DFT results

rev-vdW-DF2 gives ordered WSTe0.5Se0.5 (space group No. 44) (remark: doubtful: the gap is so narrow that the bands may be inverted) a m_h* (harmonic average over directions) of 1.140 m0.
DFT-HSE06 predicts that Kr_i^0 in ZrMg3 (space group No. 123) (supercell of 48 atoms) has an electronic density of states near the Fermi level (within about 0.4 eV) of 0.453 states/eV per atom.
mBEEF predicts that Cd substituting for Mn (next to 4 Co and 4 Mn) in Mn2CoAl (space group F-43m) (1 in 16) (remark: doubtful: the run may have ended in a false, metastable or unconverged electronic or spin state) has a net spin magnetization integrated over the cell of 59 μ_B and a largest on-site spin moment of 3.601 μ_B.
DFT-r2SCAN gives Bi2YbO4I (space group No. 123) an electronic density of states near the Fermi level (within about 0.4 eV) of 0.443 states/eV per atom.
HSE12 predicts that the (110) surface of CuY2Mg2 (space group No. 72) (d_slab = 11.5 Å) has a workfunction of 3.37 eV.
HLE17 gives a neutral Cl vacancy in AlCl3 (space group R-3) (32-atom cell) a net spin magnetization integrated over the cell of 1.01 μ_B and a largest on-site spin moment of 0.111 μ_B.
DFT (LDA) gives S_O (next to 3 Ca and 3 Mg) in MgCa2O3 (space group No. 164) (substituted fraction x = 1/12) (remark: doubtful: it includes the strain energy of another functional's geometry) a substitution energy E_sub of 3.70 eV.
HSEsol gives Al3CoRhIr (space group No. 99) a net magnetic moment μ of 0.13 μB/atom.
DFT-r2SCAN gives the (100) surface of FeCuCa2O3Se (space group No. 129) (d_slab = 9.5 Å) a surface energy of 0.87 J/m^2.
SevenNet-l3i5 (machine-learned potential) gives Li_Na (next to 4 F and 2 H) in Na4HF3 (space group No. 221) (substituted fraction x = 1/16) a substitution energy E_sub of -0.19 eV.
DFT (LDA) gives the (001) surface of CoPt2 (space group Cmcm) (5.7 Å film) an electronic density of states near the Fermi level (within about 0.2 eV) of 1.465 states/eV per atom, a spin polarisation near the Fermi level of -38.81 % and a largest on-site spin moment of 1.945 μ_B.
DFT-PBEsol gives W_Hf (site 1 of 4) in NbHf4TiC6 (space group No. 156) (substituted fraction x = 1/16) (remark: doubtful) a substitution energy E_sub of 1.52 eV.
SG4 predicts that Mg substituting for In (4-fold site) in Ni3In7 (space group Im-3m) (1 in 28) has an electronic density of states near the Fermi level (within about 0.4 eV) of 0.327 states/eV per atom.
DFT-r2SCAN gives As_Sb in CuSc4C2Sb (space group No. 187) (substituted fraction x = 1/4) a lattice parameter a of 3.395 angstrom, a lattice constant c of 13.39 angstrom, a ⟨d⟩ from the doped site to its 12 NNs of 3.193 angstrom and a lattice volume change on a per-atom basis of -1.109 %.
DFT-HSE06 gives the (11-20) surface of Pb2SnS2Se (space group P-3m1) (8.4 Å film) an ionisation energy of 4.80 eV.
DFT-PBEsol predicts that the (010) surface of CaLaO4 (space group Cm) (8.0 Å film) has a workfunction of 4.44 eV.
DFT-PBEsol predicts that the (100) surface of Nb3HfCN2 (space group No. 44) (d_slab = 11.0 Å) has a surface energy of 1.97 J/m^2.
DFT-HSE06 gives Ga substituting for Si in SiO2 (space group Pnnm) (1 in 16) a lattice parameter a of 5.085 angstrom, a unit-cell edge length b of 8.836 angstrom, a lattice constant c of 8.761 angstrom, a ⟨d⟩ from the doped site to its 4 NNs of 1.817 angstrom and a lattice volume change on a per-atom basis of 1.444 %.
DFT-PBEsol predicts that the (110) surface of Zn2ZrY (space group No. 123) (d_slab = 4.8 Å) has an electronic density of states near the Fermi level (within about 0.2 eV) of 1.355 states/eV per atom.
DFT-r2SCAN predicts that Ga_P^0 (next to 2 Al and 2 Ga) in ordered Ga0.625Al0.375P0.25As0.75 (space group No. 6) (supercell of 32 atoms) has an avg. 1NN radial relaxation around the defect (+ outward, − inward) of 0.083 angstrom and a displacement d_max of the most displaced host atom of 0.141 angstrom.
PBEsol+DMFT predicts that the (110) surface of Cs2RbFeF6 (space group Fm-3m) (9.7 Å film) has a largest screened d-shell local moment in the paramagnetic phase of 4.816 μ_B and a maximum equal-time d-shell moment of 4.833 μ_B.
DFT (LDA) predicts that Ru_Si in beta-YDS (space group No. 12) (Ru doping level: 10%) has a calculated energy separation between the highest filled and lowest empty states of 1.088 eV.
DFT-PBEsol predicts that the (110) surface of SnTe3 (space group No. 123) (d_slab = 15.7 Å) (remark: doubtful) has a workfunction of 4.53 eV.
DFT-PBEsol predicts that the (100) surface of Ru5V3 (space group No. 55) (d_slab = 7.8 Å) has a surface energy of 3.32 J/m^2.